DFT (r2SCAN) predicts that a (101)-oriented surface of tetragonal In2Pt8As (space group No. 123) (outermost layer half a plane of Pt, subsurface Pt and Pt) has a scalar surface stress ½ Tr f (positive if tensile) of 1.5 N/m.
DFT (r2SCAN) predicts that a (100)-oriented surface of heideite (Ti2FeS4) (outermost layer half a plane of Fe, subsurface S) has a scalar surface stress ½ Tr f (positive if tensile) of -1.1 N/m.
DFT (r2SCAN) predicts that the (112) surface of Sr2InGa7 (space group P-4m2) (ending in 2 Ga over Sr2InGa3) has a scalar surface stress ½ Tr f (positive if tensile) of 2.0 N/m.
DFT (r2SCAN) gives a (101)-oriented surface of tetragonal Ga4Ti2Ho (space group No. 139) (outermost layer 2 Ga, subsurface Ti) a scalar surface stress ½ Tr f (positive if tensile) of 1.1 N/m.
DFT (r2SCAN) gives a (001)-oriented surface of orthorhombic Tm3Li2Ge3 (space group No. 63) (outermost layer Ge, subsurface Li) a scalar surface stress ½ Tr f (positive if tensile) of 0.8 N/m.
DFT (r2SCAN) gives a (10-10)-oriented surface of hexagonal InNi3 (outermost layer In, subsurface Ni) a scalar surface stress ½ Tr f (positive if tensile) of 2.0 N/m.
DFT (r2SCAN) gives the (010) surface of CoSb2 (space group Pnnm) (ending in Sb over Co) a scalar surface stress ½ Tr f (positive if tensile) of 0.3 N/m.
DFT (r2SCAN) predicts that a (112)-oriented surface of tetragonal Al4GaAu3Ca2 (space group No. 115) (outermost layer AuAl, subsurface Ca2AuGaAl2) has a scalar surface stress ½ Tr f (positive if tensile) of 1.4 N/m.
r2SCAN+rVV10 gives a (100)-oriented surface of tetragonal cadmium diarsenide (space group No. 98) (outermost layer half a plane of Cd, subsurface As) a scalar surface stress ½ Tr f (positive if tensile) of 0.2 N/m.
r2SCAN+rVV10 predicts that the (111) surface of antiperovskite Sr3PbO (space group Pm-3m) (ending in half a plane of O over Sr3Pb) has a scalar surface stress ½ Tr f (positive if tensile) of -0.4 N/m.
DFT (r2SCAN) predicts that a (100)-oriented surface of sørensenite (Na4Be2SnSi6O18·2H2O) (outermost layer half a plane of Be, subsurface 2 O) has a scalar surface stress ½ Tr f (positive if tensile) of -0.3 N/m.
DFT (r2SCAN) gives a (31-1)-oriented surface of monoclinic Ti3Ca2O8 (space group No. 12) (outermost layer 2 O, subsurface Ti) a scalar surface stress ½ Tr f (positive if tensile) of 0.7 N/m.
DFT (r2SCAN) gives a (11-1)-oriented surface of monoclinic silver plumbite (space group No. 15) (outermost layer half a plane of Ag, subsurface PbO) a scalar surface stress ½ Tr f (positive if tensile) of 0.1 N/m.
DFT (r2SCAN) gives the (10-10) surface of CaPdPb (space group P-62m) (ending in Ca over Pd) a scalar surface stress ½ Tr f (positive if tensile) of 0.7 N/m.
DFT (r2SCAN) gives a (110)-oriented surface of tetragonal Cu5La5O13 (space group No. 83) (outermost layer half a plane of LaCuO, subsurface O) a scalar surface stress ½ Tr f (positive if tensile) of 1.2 N/m.
r2SCAN+rVV10 predicts that a (110)-oriented surface of tetragonal SnSrP (space group No. 129) (outermost layer SnSrP, subsurface SnSrP) has a scalar surface stress ½ Tr f (positive if tensile) of 0.6 N/m.
r2SCAN+rVV10 gives a (100)-oriented surface of cubic La4Sb3 (space group No. 220) (outermost layer half a plane of Sb, subsurface 2 La) a scalar surface stress ½ Tr f (positive if tensile) of 0.6 N/m.
DFT (r2SCAN) predicts that a (001)-oriented surface of tetragonal ZnMgS2 (space group No. 115) (outermost layer half a plane of Zn, subsurface S) has a scalar surface stress ½ Tr f (positive if tensile) of -0.6 N/m.
DFT (r2SCAN) predicts that the (310) surface of Bi12GeO20 (space group I23) (ending in Bi (out of Bi2O3) over half a plane of O, 3 O, half a plane of O, O, BiO3 (out of Bi2O3) and BiO) has a scalar surface stress ½ Tr f (positive if tensile) of 0.2 N/m.
DFT (r2SCAN) gives a (001)-oriented surface of tetragonal U3Si2C2 (space group No. 139) (outermost layer half a plane of U, subsurface Si, U and C) a scalar surface stress ½ Tr f (positive if tensile) of 1.5 N/m.
r2SCAN+rVV10 predicts that the (100) surface of BiSnBS4 (space group P21) (ending in half a plane of S over B) has a scalar surface stress ½ Tr f (positive if tensile) of -0.1 N/m.
DFT (r2SCAN) predicts that a (101)-oriented surface of tetragonal Ru2YGe2 (space group No. 139) (outermost layer Ge, subsurface Ru) has a scalar surface stress ½ Tr f (positive if tensile) of 1.9 N/m.
DFT (r2SCAN) gives the (011) surface of ScFe6Ga6 (space group Immm) (ending in half a plane of Fe over Ga) a scalar surface stress ½ Tr f (positive if tensile) of 1.2 N/m.
DFT (r2SCAN) predicts that a (101)-oriented surface of tetragonal Ta2ZrN (space group No. 129) (outermost layer Zr, subsurface Ta) has a scalar surface stress ½ Tr f (positive if tensile) of 3.2 N/m.
r2SCAN+rVV10 gives a (10-1)-oriented surface of triclinic C20H44Li2N4 (space group No. 2) (outermost layer H (out of C2H3), subsurface H, H, CH, H, H, C2H2 (out of C2H3) and H) a scalar surface stress ½ Tr f (positive if tensile) of 0.1 N/m.
DFT (r2SCAN) gives a (121)-oriented surface of tetragonal Zn4Ni (space group No. 87) (outermost layer Zn4Ni, subsurface Zn4Ni) a scalar surface stress ½ Tr f (positive if tensile) of 3.4 N/m.
DFT (r2SCAN) gives a (10-10)-oriented surface of rhombohedral Al9Ni3Y (space group No. 155) (outermost layer Al, subsurface Y2Ni6Al16) a scalar surface stress ½ Tr f (positive if tensile) of 2.0 N/m.
DFT (r2SCAN) gives a (041)-oriented surface of orthorhombic VBaN2 (space group No. 64) (outermost layer Ba, subsurface half a plane of N and 2 N) a scalar surface stress ½ Tr f (positive if tensile) of 0.1 N/m.
r2SCAN+rVV10 predicts that a (100)-oriented surface of NaCl-type mercury telluride (outermost layer HgTe, subsurface HgTe) has a scalar surface stress ½ Tr f (positive if tensile) of 1.2 N/m.
DFT (r2SCAN) predicts that the (011) surface of MnP-type PdSi (space group Pnma) (ending in Si over Pd) has a scalar surface stress ½ Tr f (positive if tensile) of -0.2 N/m.
DFT (r2SCAN) predicts that a (110)-oriented surface of orthorhombic tungsten trioxide (space group No. 60) (outermost layer WO, subsurface 2 O) has a scalar surface stress ½ Tr f (positive if tensile) of 1.9 N/m.
DFT (r2SCAN) predicts that a (130)-oriented surface of orthorhombic AlYSi (space group No. 63) (outermost layer Si, subsurface Y) has a scalar surface stress ½ Tr f (positive if tensile) of 1.6 N/m.